Formula & Space group & Method & Remark & ΔH_f [eV per atom] \\
\hline
C10H12Sb2O4 & P-1 & LDA & doubtful: it includes the strain energy of another functional's geometry & -0.24 \\